With optB88-vdW//rev-vdW-DF2, we obtain for HCHO(ads) → CH₂(ads) + O(ads) on Si-terminated NbSi₂(101̄2) (remark: the same calculation in rev-vdW-DF2 missed its lab check; the surface itself rearranges) an activation barrier from the adsorbed reactant of 0.88 eV and an energy of the transition state relative to the gas-phase reactant of -1.10 eV.
With RPBE//rev-vdW-DF2, we obtain for the reaction CNH2* → CNH* + H* on Co(0001) an activation barrier from the adsorbed reactant of 1.35 eV.
Calculations on CH₂CHO* → CH₂CH* + O* on Mo(110) with RPBE//rev-vdW-DF2 yield an activation barrier from the adsorbed reactant of 0.61 eV.
Calculations on the reaction Ta(NH2)(Cp)* → Ta(Cp)* + NH2* on N-terminated ε-TaN(10-11) with RPBE//rev-vdW-DF2 yield an activation barrier from the adsorbed reactant of 0.34 eV.
With optB88-vdW//rev-vdW-DF2, we obtain for the reaction Ru(tmm)(CO)2* → Ru(tmm)(CO)* + CO* on Ru(10-15) (tmm: trimethylenemethane) (remark: the same calculation in rev-vdW-DF2 missed its lab check) an activation barrier from the adsorbed reactant of 0.12 eV.
With RPBE//rev-vdW-DF2, we obtain for CH₃CH(CH₃)NCCH₃(ads) → CH₃C(CH₃)NCCH₃(ads) + H(ads) on Si-terminated CoSi₂(111) an activation barrier from the adsorbed reactant of 1.42 eV.
Calculations on the reaction SiBr2I* → SiBrI* + Br* on Si-terminated tetragonal WSi2(112) with rev-vdW-DF2 (remark: this method missed its lab check; the saddle is mainly another motion than the bond's breaking) yield an activation barrier from the adsorbed reactant of 0.05 eV.
With r2SCAN+rVV10//rev-vdW-DF2, we obtain for the step c-[CCH₂CH₂CHCHCH₂CH₂CH](ad) → c-[CCH₂CHCHCHCH₂CH₂CH](ad) + H(ad) on the Si-terminated (011) facet of IrSi (b < a < c) (remark: the same calculation in rev-vdW-DF2 missed its lab check) an activation barrier from the adsorbed reactant of 0.51 eV.